DFT results

r²SCAN+rVV10 gives Mn-doped Pbcn HfO2 (3.12 cat.% Mn) with compensating O vacancies on 1.56% of O sites (0 GPa, Hf31MnO63 quasirandom supercell, single configuration) an average QTAIM atomic charge of Mn of 1.50 e, an average QTAIM atomic charge of Hf of 2.73 e and an average QTAIM atomic charge of O of -1.37 e.
r²SCAN+rVV10 gives t-Hf0.5Zr0.5O2:Mn (P42/nmc) with 6.25% Mn on the cation sublattice and 3.12% charge-compensating V_O on the O sublattice (0 GPa, Hf15Zr15Mn2O62 quasirandom supercell, single configuration) an average QTAIM atomic charge of Mn of 1.53 e, an average QTAIM atomic charge of Hf of 2.73 e, an average QTAIM atomic charge of Zr of 2.69 e and an average QTAIM atomic charge of O of -1.36 e.